Simulation summary

| crystal | symmetry | functional | result | lab value |
|---|---|---|---|---|
| ScZrSi2 | Pmmn | r2SCAN meta-GGA | ρ_calc 4.48 g/cc; energy above the convex hull of competing phases 12 meV/atom; atomization energy per atom 5.68 eV per atom; electronic DOS g(E_F) 0.44 per eV per atom | - |
| RbTi(CO3)2 | P63/mmc | r2SCAN+rVV10 | ρ_calc 3.33 g/cc; atomization energy per atom 5.92 eV per atom | - |
| Na2NiTe2 | C2/m | r2SCAN+rVV10 | ρ_calc 4.54 g/cc; energy above the convex hull of competing phases 105 meV/atom; atomization energy per atom 3.08 eV per atom | - |
| Tl2Cr9MoS16 | P-1 | r2SCAN meta-GGA | ρ_calc 4.67 g/cc; energy above the convex hull of competing phases 24 meV/atom; atomization energy per atom 4.14 eV per atom | - |
| LiZn4As3 | R-3m | r2SCAN meta-GGA | ρ_calc 5.38 g/cc; energy above the convex hull of competing phases 29 meV/atom; atomization energy per atom 2.35 eV per atom | - |
| LiAgO2 | C2/m | r2SCAN+rVV10 | ρ_calc 5.75 g/cc; energy above the convex hull of competing phases 35 meV/atom; atomization energy per atom 3.51 eV per atom | - |
| Mn9Al | Pmc21 | r2SCAN meta-GGA | ρ_calc 5.94 g/cc; energy above the convex hull of competing phases 52 meV/atom; atomization energy per atom 3.28 eV per atom; electronic DOS g(E_F) 0.60 per eV per atom | - |
| cubic Li3Bi | Fm-3m | r2SCAN+rVV10 | ρ_calc 5.13 g/cc; energy above the convex hull of competing phases -66 meV/atom; atomization energy per atom 2.47 eV per atom | density = 4.98 g/cm³ (cubic) |
| LiMnGe | F-43m | r2SCAN meta-GGA | ρ_calc 4.15 g/cc; energy above the convex hull of competing phases 102 meV/atom; atomization energy per atom 3.08 eV per atom; electronic DOS g(E_F) 0.22 per eV per atom | - |
| MnFeBe4 | F-43m | r2SCAN meta-GGA | ρ_calc 4.66 g/cc; energy above the convex hull of competing phases 21 meV/atom; atomization energy per atom 4.06 eV per atom; electronic DOS g(E_F) 0.33 per eV per atom | - |
| CsSnBr3 | P-1 | r2SCAN+rVV10 | ρ_calc 4.36 g/cc; energy above the convex hull of competing phases 6 meV/atom | - |
| K2PtZn | P-3m1 | r2SCAN+rVV10 | ρ_calc 4.48 g/cc; energy above the convex hull of competing phases 206 meV/atom; atomization energy per atom 2.52 eV per atom; electronic DOS g(E_F) 0.27 per eV per atom | - |
| LuYF6 | P-3 | r2SCAN meta-GGA | ρ_calc 6.05 g/cc; energy above the convex hull of competing phases 17 meV/atom; atomization energy per atom 6.14 eV per atom | - |
| AuCd | P2221 | r2SCAN meta-GGA | ρ_calc 13.00 g/cc; energy above the convex hull of competing phases 91 meV/atom; atomization energy per atom 2.37 eV per atom; electronic DOS g(E_F) 0.33 per eV per atom | AuCd (trigonal, P31m): density = 14.02 g/cm³ (298 K, X-ray density, X-ray diffraction) |
| DyNiGe2 | Immm | DFT (PBE) | ρ_calc 8.55 g/cc; energy above the convex hull of competing phases -17 meV/atom; electronic DOS g(E_F) 0.40 per eV per atom | - |
| Na2RuTaO6 | Fm-3m | r2SCAN meta-GGA | ρ_calc 6.02 g/cc; atomization energy per atom 5.46 eV per atom; electronic DOS g(E_F) 0.068 per eV per atom | - |